First-principles data

According to r²SCAN+rVV10, GaAlGeO5 in P-1 has a V/N of 10.0 Å^3/atom.
According to a learned potential (on structures that it relaxed and DFT didn't), DyGaO3 in Ia-3 (ion: Cu, by: interstitial, directions: 1) has a MLFF-predicted migration energy E_m of Cu_i along the easiest route of 0.97 eV.